DFT results

One impact of a neutral 25 eV N atom on rearranged form of bare β-Si3N4(0001) (incident along the normal, aimed at a point 0.1 Å from the highest Si atom, on a line that passes 0.10 Å from Si 0.6 Å below the top and 1.66 Å from N at the top, slab at 0 K, depths below the host's highest atom, negative above it) was studied in r2SCAN molecular dynamics (remark: one trajectory, not a mean), where its increase in potential energy at t = 0.5 fs equals -0.04 eV, its increase in potential energy at t = 3.9 fs equals -0.03 eV, its increase in potential energy at t = 7.3 fs equals 0.17 eV, its increase in potential energy at t = 10.7 fs equals 1.05 eV, its increase in potential energy at t = 14.2 fs equals 17.36 eV and its increase in potential energy at t = 17.6 fs equals 4.67 eV.
One impact of a neutral 50 eV Ar atom on Si(111), with one Cl on each top Si atom (incident along the normal, aimed at a point 0.1 Å from the highest Si atom, on a line that passes 0.10 Å from Cl 2.1 Å above the top and 0.10 Å from Si at the top, slab at 0 K, depths below the host's highest atom, negative above it) was studied in r2SCAN molecular dynamics (remark: one trajectory, not a mean), where its increase in potential energy at t = 219.9 fs equals 12.51 eV and its increase in potential energy at t = 303.9 fs equals 11.65 eV.
The recoil ejection of F from the surface of restructured form of amorphous HfO<sub>2</sub> with F (1.19 nm² slab at 0 K, F launched at 10.02 eV along the outward normal from 1.66 Å below the top atom, 2 bonds to substrate Hf, single run) was studied in r2SCAN molecular dynamics (remark: a learned potential made the glass), where its increase in potential energy at t = 5.45 fs equals 1.20 eV, its increase in potential energy at t = 11.47 fs equals 3.32 eV, its increase in potential energy at t = 17.28 fs equals 4.76 eV, its increase in potential energy at t = 25.46 fs equals 5.71 eV, its increase in potential energy at t = 34.97 fs equals 6.39 eV and its increase in potential energy at t = 43.86 fs equals 6.80 eV.
The recoil ejection of H from the surface of H-terminated Si<sub>0.5</sub>Ge<sub>0.5</sub>(100)-(2×1) (one H per dimer atom) (outermost H held by 1 H-Ge bond to the surface, knocked at 50° to the outward normal with a random open azimuth, 4.046 eV recoil, single trajectory, 1.22 nm² slab cell, 0 K) was studied in r2SCAN molecular dynamics, where its increase in potential energy at t = 3.5 fs equals 1.55 eV, its increase in potential energy at t = 10.19 fs equals 2.91 eV, its increase in potential energy at t = 22.13 fs equals 3.12 eV, its increase in potential energy at t = 38.02 fs equals 3.16 eV and its increase in potential energy at t = 56.94 fs equals 3.17 eV.
Within r2SCAN molecular dynamics, one impact of a neutral 25 eV Cl atom on amorphous SiO2 with 1.4 free OH per nm² (incident along the normal, on a line that passes 0.34 Å from O 0.6 Å below the top and 1.46 Å from Si 1.2 Å below the top, slab at 0 K, depths below the host's highest atom, negative above it) (remark: one trajectory, not a mean; a learned potential made the glass) is found to have an increase in potential energy at t = 0.8 fs of -0.07 eV, an increase in potential energy at t = 6.2 fs of -0.15 eV, an increase in potential energy at t = 11.5 fs of 0.32 eV, an increase in potential energy at t = 17.2 fs of 5.06 eV, an increase in potential energy at t = 22 fs of 8.52 eV and an increase in potential energy at t = 25 fs of 7.25 eV.